DFT results

1. SrHgCd2 (Cmcm): r²SCAN formation enthalpy -0.39 eV atom⁻¹
2. Cd<sub>7</sub>P<sub>10</sub> (Fdd2): r²SCAN formation enthalpy -0.17 eV atom⁻¹
3. BiGa<sub>3</sub>N<sub>20</sub>O<sub>56</sub> (I-4): HSE06+D3 formation enthalpy -0.37 eV atom⁻¹
4. Se<sub>4</sub>TaTi (P2/m): optB86b-vdW formation enthalpy -0.98 eV atom⁻¹
5. hexagonal potassium bismuthide (P6<sub>3</sub>/mmc): optB86b-vdW formation enthalpy -0.43 eV atom⁻¹; vs measured: formation enthalpy -226.5 kJ/mol
6. GST124 (R3m): HSE06+D3 formation enthalpy -0.11 eV atom⁻¹; vs measured: GeSb2Te4 (layered tetradymite-like, R-3m): formation enthalpy -79.14 kJ/mol, or -0.1172 eV/atom (298 K, silver-saturated, extrapolated from 455-505 K, EMF of galvanic cells)
7. GeMnPu (Pmn2<sub>1</sub>): r²SCAN formation enthalpy -0.55 eV atom⁻¹
8. As<sub>2</sub>CuGe (I-42d): r²SCAN formation enthalpy -0.02 eV atom⁻¹
9. Sr10MnRu4O20 (I4/m): r²SCAN formation enthalpy -2.44 eV atom⁻¹
10. MoO<sub>40</sub>S<sub>7</sub>Sn<sub>8</sub> (C2): r²SCANh formation enthalpy -1.56 eV atom⁻¹
11. O<sub>7</sub>Pd<sub>2</sub>Sc<sub>2</sub> (Fd-3m), non-spin-polarized: HSE06 formation enthalpy -1.88 eV atom⁻¹
12. Co<sub>2</sub>SiV (I4/mmm), non-spin-polarized: r²SCAN formation enthalpy -0.33 eV atom⁻¹
13. F<sub>48</sub>GeK<sub>8</sub>Li<sub>8</sub>Pb<sub>7</sub> (P312): PBE0 formation enthalpy -2.55 eV atom⁻¹
14. BeC<sub>2</sub>Nb<sub>4</sub> (Cmcm): r²SCAN formation enthalpy -0.55 eV atom⁻¹
15. NaPb2BiO6 (R3): HSE06 formation enthalpy -0.98 eV atom⁻¹
16. FeGa<sub>2</sub>Mn<sub>3</sub> (Cm): r²SCAN formation enthalpy -0.13 eV atom⁻¹
17. Ge<sub>2</sub>Se<sub>7</sub>Sr<sub>3</sub> (P2<sub>1</sub>/c): r²SCAN+rVV10 formation enthalpy -1.36 eV atom⁻¹
18. A15 V3Au (Pm-3n): r²SCAN formation enthalpy -0.12 eV atom⁻¹
19. Ag2ZnSiS4 (Pc): r²SCANh formation enthalpy -0.65 eV atom⁻¹
20. BiNi<sub>2</sub>O<sub>6</sub>Sb (P-1): r²SCAN+U+rVV10 formation enthalpy -1.39 eV atom⁻¹
21. AlCa<sub>2</sub>CrO<sub>5</sub> (Ima2): r²SCAN formation enthalpy -3.07 eV atom⁻¹
22. Co<sub>6</sub>Fe (C2/m): r²SCAN formation enthalpy -0.06 eV atom⁻¹
23. C49 HfSi2 (Cmcm): r²SCAN formation enthalpy -0.56 eV atom⁻¹
24. As<sub>4</sub>Pd<sub>6</sub>Sr (P-6m2): r²SCAN formation enthalpy -0.55 eV atom⁻¹